Computed values

At the ωB97M-V/C-PCM//B3LYP-D4 level, the reaction in water of the H₂PO₄⁻ anion with the silicon nitride model compound Si(NH₂)(OH)₂-NHSiH₃ to break the Si–N bond (associative pathway, 3 additional explicit waters, etchant concentration 1 mol/L) (remark: this method missed its lab check) shows a relative Gibbs energy of the post-reaction complex (25 °C, separated reactants as zero) of -29.0 kJ mol⁻¹.
According to LC-ωPBE-D3(BJ)/SMD//B3LYP-D4, the wet-etch step in which HCl in water breaks the Al-P bond of the AlP cluster model AlCl₂(H₂O)-PH₂ (pathway with the new ligand coordinating to the metal first, 3 additional explicit waters, preformed etchant complex at 1 mol/L) (remark: this method missed its lab check; includes the metal's uptake of water; the metal may hold too few waters) has a relative Gibbs energy of the post-reaction complex (25 °C, separated reactants as zero) of -92.9 kJ mol⁻¹.
According to DLPNO-CCSD(T)/CBS//B3LYP-D4 plus ωB97M-V/SMD solvation, Si-Si scission by F⁻(aq) (Si model cluster: Si(SiH₃)(OH)₂-SiH₃) (no added explicit waters, c(etchant) = 1 mol dm⁻³, via an associative pathway) (remark: this method missed its lab check; with so few waters the separated reactants lie too high, so the etchant seems too reactive) has a relative Gibbs energy of the post-reaction complex (25 °C, separated reactants as zero) of -146.9 kJ mol⁻¹.
At the ωB97M-V/SMD//B3LYP-D4 level, the aqueous cleavage of the Si-O bond of SiF3-OSiH3 (a cluster model of SiO2) by HF (4 further explicit waters, etchant at 1 mol/L, associative path) (remark: this method missed its lab check) shows a relative Gibbs energy of the post-reaction complex (25 °C, separated reactants as zero) of -7.5 kJ mol⁻¹.
According to ωB97M-V/C-PCM//B3LYP-D4, water attack on the Si-P bond of the Si(OH)₃-PH₂ cluster (a model of phosphorus-doped silicon) in aqueous media, with cleavage of that bond (associative mechanism, in pure water, 3 extra water molecules treated explicitly) (remark: this method missed its lab check) has a relative Gibbs energy of the post-reaction complex (25 °C, separated reactants as zero) of -76.3 kJ mol⁻¹.
According to LC-ωPBE-D3(BJ)/SMD//B3LYP-D4, the aqueous cleavage of the Ge-Si bond of Ge(SiH3)(OH)2-SiH3 (a cluster model of SiGe) by OH⁻ (4 further explicit waters, etchant at 1 mol/L, associative path) (remark: this method missed its lab check) has a relative Gibbs energy of the post-reaction complex (25 °C, separated reactants as zero) of -9.2 kJ mol⁻¹.
At the LC-ωPBE-D3(BJ)/SMD//B3LYP-D4 level, neutral hydrolysis of the Si–O bond in the Al silicate model cluster Si(OH)₃-OAl(OH)₂(H₂O) in water (associative mechanism, in pure water, 3 extra water molecules treated explicitly) (remark: this method missed its lab check; includes the metal's uptake of water; the metal may hold too few waters; forms with a further bridge, which can be much lower, were left out) shows a relative Gibbs energy of the post-reaction complex (25 °C, separated reactants as zero) of -0.6 kJ mol⁻¹.
According to r²SCAN-D4/SMD//B3LYP-D4, the aqueous cleavage of the Si-N bond of Si(NH2)(OH)2-N(SiH3)2 (a cluster model of silicon nitride) by water (helped by NH3) (3 further explicit waters, etchant at 1 mol/L, associative path) (remark: this method missed its lab check) has a relative Gibbs energy of the post-reaction complex (25 °C, separated reactants as zero) of -35.3 kJ mol⁻¹.
At the ωB97M-V/SMD//B3LYP-D4 level, Si-Si scission by F⁻(aq) (Si model cluster: Si(OH)₃-SiH₂SiH₃) (associative pathway, 3 additional explicit waters, etchant concentration 1 mol/L) (remark: this method missed its lab check) shows a relative Gibbs energy of the post-reaction complex (25 °C, separated reactants as zero) of -83.6 kJ mol⁻¹.
According to LC-ωPBE-D3(BJ)/SMD//B3LYP-D4, aqueous Si–N bond cleavage in Si(OH)₃-N(SiH₃)₂ (Si3N4 cluster model) by H2O with the assistance of H₂SO₄ (1 M pre-complexed etchant, +3 explicit H2O, associative route) (remark: this method missed its lab check) has a relative Gibbs energy of the post-reaction complex (25 °C, separated reactants as zero) of -12.9 kJ mol⁻¹.
According to PBE0-D3(BJ)/SMD//B3LYP-D4, the cleavage of the Ge–O bond by aqueous F⁻ in the Ge(OH)₃-OGe(OH)₃ cluster model of GeO₂ (associative pathway, 4 additional explicit waters, etchant concentration 1 mol/L) (remark: this method missed its lab check) has a relative Gibbs energy of the post-reaction complex (25 °C, separated reactants as zero) of 0.2 kJ mol⁻¹.
According to r²SCAN-D4/SMD//B3LYP-D4, Si-Si scission by F⁻(aq) (Si model cluster: SiH(SiH₃)₂-SiH₃) (associative pathway, 2 additional explicit waters, etchant concentration 1 mol/L) (remark: this method missed its lab check) has a relative Gibbs energy of the post-reaction complex (25 °C, separated reactants as zero) of -14.8 kJ mol⁻¹.
At the ωB97M-V/SMD//B3LYP-D4 level, Ga(OH)₂(H₂O)–AsH₂ + H₃O⁺(aq) (Ga–As acid hydrolysis, GaAs cluster model) (reactants plus 4 explicit H2O, etchant conc. 1 M, hydrolysis route) (remark: this method missed its lab check; includes the metal's uptake of water; the metal may hold too few waters) shows a relative Gibbs energy of the post-reaction complex (25 °C, separated reactants as zero) of -6.3 kJ mol⁻¹.
According to LC-ωPBE-D3(BJ)/SMD//B3LYP-D4, the aqueous oxidation of the Ge-Si bond of Ge(OH)-Si at a corner of a ten-atom cage cut from silicon and capped with H, as on a (111) face, with Si elsewhere (a cluster model of SiGe) by H2O2 (stepwise oxidation mechanism, 3 additional explicit waters, etchant concentration 1 mol/L) (remark: this method missed its lab check) has a relative Gibbs energy of the post-reaction complex (25 °C, separated reactants as zero) of -400.2 kJ mol⁻¹.
According to ωB97M-V/C-PCM//B3LYP-D4, water attack on cluster-modeled GeO₂ (Ge(OH)₃-OGe(OH)₃) with Ge-O bond rupture in aqueous solution (associative mechanism, in pure water, 6 extra water molecules treated explicitly) (remark: this method missed its lab check) has a relative Gibbs energy of the post-reaction complex (25 °C, separated reactants as zero) of 16.1 kJ mol⁻¹.
According to r²SCAN-D4/SMD//B3LYP-D4, the aqueous cleavage of the Si-N bond of the silicon oxynitride cluster model Si(OSiH₃)(NH₂)₂-NHSiH₃ by OH⁻ with N(CH₃)₄⁺ (1 M pre-complexed etchant, +3 explicit H2O, associative route) (remark: this method missed its lab check) has a relative Gibbs energy of the post-reaction complex (25 °C, separated reactants as zero) of -26.1 kJ mol⁻¹.
At the r²SCAN-D4/SMD//B3LYP-D4 level, the aqueous cleavage of the Hf-O bond of Hf(OH)3-OHf(OH)3 (a cluster model of HfO2) by HF (1 further explicit water, etchant at 1 mol/L, a path on which the metal first binds the new group) (remark: this method missed its lab check; includes the metal's uptake of water; the metal may hold too few waters; forms with a further bridge, which can be much lower, were left out) shows a relative Gibbs energy of the post-reaction complex (25 °C, separated reactants as zero) of -40.0 kJ mol⁻¹.
According to LC-ωPBE-D3(BJ)/SMD//B3LYP-D4, the cleavage of the Si–Ge bond by aqueous F⁻ in the Si(GeH₃)(OH)₂-GeH₃ cluster model of SiGe (associative pathway, 6 additional explicit waters, etchant concentration 1 mol/L) (remark: this method missed its lab check) has a relative Gibbs energy of the post-reaction complex (25 °C, separated reactants as zero) of -61.2 kJ mol⁻¹.
At the LC-ωPBE-D3(BJ)/SMD//B3LYP-D4 level, the aqueous cleavage of the Si-P bond of Si(OH)3-PH2 (a cluster model of phosphorus-doped silicon) by F⁻ (3 further explicit waters, etchant at 1 mol/L, associative path) (remark: this method missed its lab check) shows a relative Gibbs energy of the post-reaction complex (25 °C, separated reactants as zero) of -39.9 kJ mol⁻¹.
According to LC-ωPBE-D3(BJ)/SMD//B3LYP-D4, the aqueous cleavage of the Ti-O bond of TiF3-OSi(OH)3 (a cluster model of a silicate of Ti) by H3PO4 (3 further explicit waters, etchant at 1 mol/L, a path on which the metal first binds the new group) (remark: this method missed its lab check; includes the metal's uptake of water; the metal may hold too few waters; forms with a further bridge, which can be much lower, were left out) has a relative Gibbs energy of the post-reaction complex (25 °C, separated reactants as zero) of -36.7 kJ mol⁻¹.
At the DLPNO-CCSD(T)/CBS//B3LYP-D4 plus ωB97M-V/SMD solvation level, the aqueous cleavage of the Si-O bond of SiF3-OSi(OH)3 (a cluster model of SiO2) by HF (2 further explicit waters, etchant at 1 mol/L, associative path) (remark: this method missed its lab check) shows a relative Gibbs energy of the post-reaction complex (25 °C, separated reactants as zero) of 25.4 kJ mol⁻¹.
According to ωB97M-V/C-PCM//B3LYP-D4, the wet acid-etch step hydrolysing the Y-O bond of Y(OH)₂(H₂O)-OSi(OH)₃, a cluster model of Y silicate, with H₃O⁺ in water (reactants plus 3 explicit H2O, etchant conc. 1 M, hydrolysis route) (remark: this method missed its lab check; includes the metal's uptake of water; the metal may hold too few waters; forms with a further bridge, which can be much lower, were left out) has a relative Gibbs energy of the post-reaction complex (25 °C, separated reactants as zero) of -119.4 kJ mol⁻¹.
At the r²SCAN-D4/SMD//B3LYP-D4 level, Si–Ge bond cleavage in Si(OH)₃-GeH₃ (a cluster model of SiGe) by aqueous F⁻ in the presence of NH₄⁺ (1 M pre-complexed etchant, +3 explicit H2O, associative route) (remark: this method missed its lab check) shows a relative Gibbs energy of the post-reaction complex (25 °C, separated reactants as zero) of -79.5 kJ mol⁻¹.
At the PBE0-D3(BJ)/SMD//B3LYP-D4 level, the aqueous cleavage of the Si-H bond of SiH2(NH2)-H (a cluster model of hydrogen-rich nitride or polysilazane) by HF (associative pathway, 3 additional explicit waters, etchant concentration 1 mol/L) (remark: this method missed its lab check) shows a relative Gibbs energy of the post-reaction complex (25 °C, separated reactants as zero) of -114.1 kJ mol⁻¹.
At the ωB97M-V/C-PCM//B3LYP-D4 level, the aqueous cleavage of the Si-N bond of Si(NH2)F2-N(SiH3)2 (a cluster model of silicon nitride) by water (helped by NH3) (3 further explicit waters, etchant at 1 mol/L, associative path) (remark: this method missed its lab check) shows a relative Gibbs energy of the post-reaction complex (25 °C, separated reactants as zero) of -39.0 kJ mol⁻¹.
According to ωB97M-V/C-PCM//B3LYP-D4, the reaction in water of the H₂PO₄⁻ anion with the silicon nitride model compound Si(NHSiH₃)₂(NH₂)-NHSiH₃ to break the Si–N bond (associative pathway, 3 additional explicit waters, etchant concentration 1 mol/L) (remark: this method missed its lab check) has a relative Gibbs energy of the post-reaction complex (25 °C, separated reactants as zero) of -16.0 kJ mol⁻¹.
According to r²SCAN-D4/SMD//B3LYP-D4, the aqueous cleavage of the Si-O bond of Si(OH)2F-OSi(OH)3 (a cluster model of SiO2) by H3PO4 (4 further explicit waters, etchant at 1 mol/L, associative path) (remark: this method missed its lab check) has a relative Gibbs energy of the post-reaction complex (25 °C, separated reactants as zero) of 20.5 kJ mol⁻¹.
At the LC-ωPBE-D3(BJ)/SMD//B3LYP-D4 level, the aqueous Si(SiH₃)₃–Cl + H₃O⁺ acid hydrolysis reaction (Si–Cl cleavage, cluster model of Si following a halogen etch) (no-adduct direct mechanism, +1 explicit H2O, 1 M etchant) (remark: this method missed its lab check; a structure keeps a stray imaginary mode; with so few waters the separated reactants lie too high, so the etchant seems too reactive) shows a relative Gibbs energy of the post-reaction complex (25 °C, separated reactants as zero) of 77.3 kJ mol⁻¹.
At the ωB97M-V/SMD//B3LYP-D4 level, the wet-etch step in which HF in water breaks the Al-As bond of the AlAs cluster model Al(OH)₂(H₂O)-AsH₂ (microsolvated by 3 extra waters, 1 mol/L etchant, metal binds the entering ligand first) (remark: this method missed its lab check; includes the metal's uptake of water; the metal may hold too few waters) shows a relative Gibbs energy of the post-reaction complex (25 °C, separated reactants as zero) of -113.5 kJ mol⁻¹.
At the ωB97M-V/C-PCM//B3LYP-D4 level, the aqueous cleavage of the Si-Sb bond of SiH2(OH)-SbH2 (a cluster model of antimony-doped silicon) by water (helped by NH3) (associative pathway, 3 additional explicit waters, etchant concentration 1 mol/L) (remark: this method missed its lab check) shows a relative Gibbs energy of the post-reaction complex (25 °C, separated reactants as zero) of -35.7 kJ mol⁻¹.
At the PBE0-D3(BJ)/SMD//B3LYP-D4 level, aqueous-phase rupture of the Zr–N linkage in ZrF₃-NH₂, a molecular model of surface-oxidised zirconium nitride, by H₂O₂ whose O–O bond stays unbroken (microsolvated by 3 extra waters, 1 mol/L etchant, metal binds the entering ligand first) (remark: this method missed its lab check; includes the metal's uptake of water; the metal may hold too few waters) shows a relative Gibbs energy of the post-reaction complex (25 °C, separated reactants as zero) of -152.2 kJ mol⁻¹.
According to LC-ωPBE-D3(BJ)/SMD//B3LYP-D4, the wet-etch step in which H₃PO₄ in water breaks the Ga-As bond of the GaAs cluster model Ga(OH)₂(H₂O)-AsH₂ (microsolvated by 4 extra waters, 1 mol/L etchant, metal binds the entering ligand first) (remark: this method missed its lab check; includes the metal's uptake of water; the metal may hold too few waters) has a relative Gibbs energy of the post-reaction complex (25 °C, separated reactants as zero) of -22.2 kJ mol⁻¹.